Calculated properties

compound  symmetry  system  functional  remark  γ_surf [J/m2]  observed
ordered CdS0.5Se0.5  No. 59  (100)-oriented surface, 7.8 Å thick  PBEsol  -  0.6  -
RbSrCl2Br  P4/mbm  (101) surface, 7.0 Å film  PBEsol  doubtful: the cells may differ in a second way, such as a distortion that only some of them made, so their differences needn't come from the stated change  0.2  -
L21 GaNi2Hf  -  (110)-oriented surface, 8.5 Å thick  HSE06  doubtful: it includes the strain energy of another functional's geometry  1.8  -
Zn6CuPtBa2  No. 166  (11-20)-oriented surface, 9.9 Å thick  PBEsol  -  0.9  -
CdHg3Te4  R3m  (11-20) surface, 11.5 Å film  r2SCAN  -  0.2  -
Nb2Ti2ZrN5  No. 107  (110)-oriented surface, 6.5 Å thick  HSEsol  doubtful: it includes the strain energy of another functional's geometry  1.6  -
AlNiMoTa  No. 216  (110)-oriented surface, 10.8 Å thick  MACE-MPA-0 (machine-learned potential)  -  1.9  -
rutile vanadium(IV) oxide  -  (101)-oriented surface, 7.2 Å thick  HSE06  doubtful: it includes the strain energy of another functional's geometry  0.9  -
Sc5Bi4Te  I4/m  (100) surface, 9.3 Å film  r²SCAN+SOC  doubtful: it includes the strain energy of another functional's geometry  0.7  -
Au4Si  C2221  (100) surface, 11.7 Å film  HSE06  doubtful: it includes the strain energy of another functional's geometry  1.1  -
Ru3NbGe2  No. 123  (110)-oriented surface, 4.2 Å thick  HSE06  doubtful: it includes the strain energy of another functional's geometry  1.9  -
Ga4Ag5  No. 139  (110)-oriented surface, 14.0 Å thick  r2SCAN  doubtful: the cells may differ in a second way, such as a distortion that only some of them made, so their differences needn't come from the stated change  0.5  -
NiMoTi4  No. 123  (110)-oriented surface, 8.7 Å thick  WC  doubtful: it includes the strain energy of another functional's geometry  2.2  -
α-cobalt metal  No. 194  (0001)-oriented surface, 13.9 Å thick  HSE06  doubtful: it includes the strain energy of another functional's geometry  0.9  Co (β (HCP), P63/mmc): mean surface energy 2.1 J/m²
LaRuFeP2  I-4m2  (100) surface, 5.9 Å film  r2SCAN  -  1.8  -
PtIr5Sc6  No. 65  (010)-oriented surface, 6.6 Å thick  r²SCAN+SOC  -  2.0  -